First-principles data

We ran GGA-PBEsol on Ni diffusion along the Σ9 (221)[1-10] symmetric tilt grain boundary in fcc Al (remark: the same calculation in r2SCAN missed its lab check) and found that its E_seg relative to the most stable bulk Al site (negative = bound) is -0.81 eV.